Calculated properties

With r2SCAN+rVV10, we obtain for the band of the Si-O stretch of OH bonded to Si (one mode per cell) at the reacting site before the step O-H* + MoO2Cl2 → O-MoO2Cl* + HCl on (OH + H)/Si(100)-(2×1) with one pair on every dimer and all pairs oriented alike along the row (cell area 1.2 nm²) a mean length of the stretching bonds of 1.667 Å and a Cartesian force constant between the bond's two atoms (along the bond) of 23.4 eV/Å².
With rev-vdW-DF2, we obtain for the band of the Hf-O stretch of OH bonded to Hf (mixed with the bend of OH bonded to Hf; the 2nd highest in wavenumber of 3 such; one mode per cell) at the reacting site before the step Hf-O-H* + HfCl4 → Hf-O-HfCl3* + HCl (earlier: HfCl4 binds at O-H and loses Cl as HCl, then H2O replaces the grafted group's Cl with OH, releasing HCl (three times)) on α-cristobalite SiO₂(101) surface with 4.9 single silanol groups per nm² (cell area 1.6 nm²) a mean length of the stretching bonds of 1.995 Å.
With r2SCAN+rVV10, we obtain for the band of the Si-C stretch of CH2 bonded to C and Si (mixed with the skeletal bend at Si bonded to C, two Cl and N; 2 modes per cell) at the reacting site after the step N-H* + Si(nPr)Cl3 → N-Si(nPr)Cl2* + HCl on β-Si₃N₄(0001) functionalized with NH₂ at 6.0/nm² and NH at 6.0/nm² (cell area 1.5 nm²) (remark: the product may have lower forms) a mean length of the stretching bonds of 1.853 Å, a Cartesian force constant between the bond's two atoms (along the bond) of 15.2 eV/Å² and a share of the named motion in the band of 24 %.